NH2/NH-terminated β-Si3N4(0001) (6.0 NH2/nm², 6.0 NH/nm²), etch step (*N)2(*NH)Ge(NH2) + HF(g) → (*N)2(*NH)GeF + NH3(g) (HF replacing NH2; Ge in place of the reacting Si atom), 1.50 nm² cell
functional: r²SCAN+rVV10
remark: this method missed its lab check on barriers; a higher saddle may lie on the way; the saddle covers only a later part of the step
activation barrier (from the adsorbed state): 0.92 eV
transition-state energy (relative to the separated reactants): 0.10 eV

SiBr2I(ads) → SiBr2(ads) + I(ads) on Si-terminated TaSi2(10-12)
functional: harmonic transition-state theory on optB88-vdW//rev-vdW-DF2
remark: the same calculation in rev-vdW-DF2 missed its lab check on barriers; the surface itself rearranges
log10 of the backward rate constant in s⁻¹ (300 °C, per site at unit coverages): 8.7

an isolated pair of neutral Ag and Ta atoms, lowest electronic state found, classical scattering by the repulsive part of the potential, by centre-of-mass energy
functional: scalar-relativistic LDA
remark: not checked against measurements
momentum-transfer cross section (at 100 eV): 5.01 Å²
momentum-transfer cross section (at 300 eV): 3.32 Å²
momentum-transfer cross section (at 1000 eV): 1.97 Å²
momentum-transfer cross section (at 3000 eV): 1.12 Å²

IrSi (Pnma), N migration by the interstitial mechanism, in the fastest direction, along [010], under 1 bar each of NH3 and H2, as if the solution stayed dilute and no compound formed
functional: RPBE + harmonic transition-state theory on rescaled r²SCAN geometries and vibrations
remark: not checked against measurements; reaching this path from the most stable site may cost more
log10 of the permeability in atoms/(m s) (100 °C): -27.3
log10 of the permeability in atoms/(m s) (400 °C): -4.7
log10 of the permeability in atoms/(m s) (800 °C): 5.9

2H-MoS2 (space group P63/mmc) with P replacing 2.08% of the S atoms (7.7×10²⁰ cm⁻³), bulk layered crystal, periodic array of neutral dopants, at the undoped r2SCAN+rVV10 lattice, no spin-orbit coupling
functional: r²SCAN on r²SCAN+rVV10 geometries
remark: the same calculation in HSE06 missed its lab check
optical effective mass of the holes: 0.901 m_e
unscreened plasma energy: 1.08 eV

bare Mo(110), ordered monolayer of the alcohol C12H26O (R-OH → RO* + ½ H2, R = dodecyl), 4.09 molecules per nm², 2 per cell
functional: optB88-vdW on rev-vdW-DF2 geometries
remark: not checked against measurements; noisy by about 0.05 eV
work function of the uncoated surface: 4.85 eV

SiH2I2 adsorbed on Si-terminated PtSi(011) (axes b < a < c) precovered with 6.3 Cl per nm², 1.58 nm² cell
functional: optB88-vdW//rev-vdW-DF2
remark: the same calculation in rev-vdW-DF2 missed its lab check on clean surfaces; the surface itself rearranges; it binds differently on the clean surface
change in adsorption energy from the clean surface (positive if weaker): 0.19 eV

gaseous RuS2, name: ruthenium disulfide
functional: B2GP-PLYP-D3(BJ)//ωB97X-D3(BJ)
remark: not checked against measurements; the double hybrid and the other functionals disagree; a ground state's spin is unsure; spin-contaminated; an electronic state is unsure
vertical ionization energy: 9.42 eV

F2(ads) on a-Al2O3, OH site density 7.2 /nm², coverage 0.90 per nm², intact
functional: HSE06-D3//r²SCAN+rVV10
remark: not checked against measurements; one small patch, and a learned potential made the glass; the surface is metastable, as it has a lower form; at best metastable, as a reacted form is lower in r2SCAN+rVV10
adsorption energy (negative if bound): -0.03 eV

OH adsorbed on hydroxylated bixbyite Y2O3(111), with 3.1 bridging OH per nm², coverage 0.52 per nm², intact
functional: r²SCAN+rVV10
remark: not checked against measurements; the gap nearly closes, so it's sensitive to the cell and method
adsorption energy (negative if bound): -1.85 eV

a-InGaZnO4 (low density, 4.75 g/cc), O atom (bonded to 2 In and 1 Ga at 1.83 to 2.25 Å), defect-free, quenched sample 5
functional: r2SCAN meta-GGA
remark: such values missed their lab check; a learned potential made the glass
quadrupole coupling C_Q of ¹⁷O: -3.63 MHz
field-gradient asymmetry η: 0.85

gas-phase dissociation BMe3(NCMe) → BMe3 + MeCN, NCMe: acetonitrile
functional: ωB97M-V//ωB97X-D3(BJ)
remark: not checked against measurements
bond dissociation energy at 0 K: 0.09 eV